Computed values

Formula, Space group, Theory, Electron effective mass for density of states calculations [mₑ], Conduction band effective density of states N_c at room temperature [per cm³], Effective mass of holes [mₑ], DOS effective mass m*_DOS (holes) [mₑ], Effective density of states for holes at room temperature [per cm³], VB1–VB2 splitting [eV]
Na2CaHgF6, R3, r²SCAN, 0.75, 1.6e+19, 13, 16, 1.6e+21, 0.00